{"formula": "Ni3P2Se8", "sg": "P-3m1", "xc": "r2SCAN+rVV10", "ω_max [cm-1]": 545, "highest long-wavelength LO phonon frequency ω_LO [cm-1]": 545, "arithmetic mean of the phonon frequencies [cm-1]": 191, "Debye temperature from the mean phonon frequency [K]": 367, "largest phonon band gap [cm-1]": 130, "zero-point energy correction [meV per atom]": 35.6}
{"formula": "PrOI", "sg": "P4/nmm", "xc": "r2SCAN+rVV10", "ω_max [cm-1]": 545, "highest long-wavelength LO phonon frequency ω_LO [cm-1]": 535, "arithmetic mean of the phonon frequencies [cm-1]": 207, "Debye temperature from the mean phonon frequency [K]": 398, "largest phonon band gap [cm-1]": 113, "zero-point energy correction [meV per atom]": 38.6}